Within GFN1-xTB (tight binding), MoSSe in P-6m2, #187 (-2.4% axial strain in the [1-100] direction) (remark: doubtful: it relaxed to a cell whose proportions differ from the given one's by over 8%) is found to have a calculated minimum vertical band gap of 0.664 eV.

HfZrO4 in P-4m2 (-3% biaxial strain in the (001) plane, other dimensions held) was studied in DFT (PBEsol), where its calculated minimum vertical band gap equals 4.454 eV.

Within B3LYP, BiSbSTe2 in Pm, #6 (ε_biax = +0.75% in the (001) plane) is found to have a calculated minimum vertical band gap of 1.093 eV.

Within DFT (r2SCAN), HfSi5Ge6 in C2 is found to have a calculated minimum vertical band gap of 0.809 eV.

rubidium hexachloropalladate(IV) in Fm-3m, #225 (with the lattice vectors of Cs2PdCl6) was studied in DFT (r2SCAN), where its calculated minimum vertical band gap equals 1.635 eV.

Within hybrid DFT (HSE06), magnesium monoxide is found to have a calculated minimum vertical band gap of 6.593 eV. When it is measured, the band gap is 7.8 eV (rock-salt, approximate).

TaCl2I2 in Immm, #71 (+2.25% [010]/[100] shear strain) was studied in DFT (LDA), where its calculated minimum vertical band gap equals 0.991 eV.

Al2NP in R3m, #160 (+1.6% axial strain in the [1-100] direction) was studied in hybrid DFT (HSE06), where its calculated minimum vertical band gap equals 0.224 eV.